First-principles data

GeBiSb3Te7 [#156], (0001) plane strained biaxially by -1.2% by rev-vdW-DF2 (remark: doubtful: the gap is so narrow that the bands may be inverted) → electron effective mass 0.10 electron masses
Sn2GeSiO8 [#35], (001) plane strained biaxially by +2% by WC → electron effective mass 0.20 electron masses
WMo3S8 [Pmm2], +2.4% biaxial strain in the (010) plane by PBE+D3(BJ) → electron effective mass 0.62 electron masses
Cd3HgS4 [P3m1] by r2SCAN → electron effective mass 0.11 electron masses
ScSi2NbO8 [#119], (110) plane strained biaxially by -2.4% by r2SCAN → electron effective mass 1.79 electron masses
WMo3S7Se [#156], (0001) plane strained biaxially by +2% by PBE+D3(BJ) (remark: doubtful: the gap is so narrow that the bands may be inverted) → electron effective mass 0.62 electron masses
Cu2GaAlO4 [#164] by r2SCAN → electron effective mass 0.54 electron masses
RbScO2 [#194], (0001) plane strained biaxially by -3% by r2SCAN → electron effective mass 0.60 electron masses
K3TeF [#221] by PBE+D3(BJ) → electron effective mass 0.28 electron masses
ordered Ge0.5Si0.5S2 [#82] by PBEsol → electron effective mass 0.78 electron masses
In2Ga4ScAlSe12 [P1], +0.75% biaxial strain in the (010) plane by PBEsol → electron effective mass 0.18 electron masses
HfSiC2 [#186] by PBE+SOC → electron effective mass 0.55 electron masses
Sc2InN3 [#71] by PBEsol → electron effective mass 0.41 electron masses
ordered Sn0.5Ge0.5O [#39] by LDA → electron effective mass 0.43 electron masses
Na3OCl [Pm-3m] by TASK → electron effective mass 0.46 electron masses
GeSiN2O [Cc], +3% biaxial strain in the (010) plane by LDA → electron effective mass 0.45 electron masses